Calculated properties

Ta3U2Ge4 [Pnma, No. 62]; r2SCAN; closest Ta–Ge contact distance 2.63 Å; minimum Ge–Ge interatomic distance 2.66 Å; closest U–Ge contact distance 2.87 Å
Ti11Ba2O24 [P1, No. 1]; r2SCAN; closest Ti–O contact distance 1.81 Å; closest Ba–O contact distance 2.65 Å
rhombohedral NiPrO3; r2SCAN+U; ⟨ε2^inter⟩ (800–2500 nm) 6.1
LiMnP2O8 [P-1, No. 2]; r2SCAN+U; closest P–O contact distance 1.52 Å; closest Mn–O contact distance 1.85 Å; closest Li–O contact distance 2.07 Å